{"formula": "CH₃C(O)₂CHC(CH₂)O/Ir(100)", "xc": "rev-vdW-DF2", "nearest surface Ir distance from adsorbate C [Å]": 2.10, "nearest surface Ir distance from adsorbate O [Å]": 2.00, "maximum C-C bond length within the adsorbate [Å]": 1.55, "max. C-O bond length (adsorbate) [Å]": 1.48}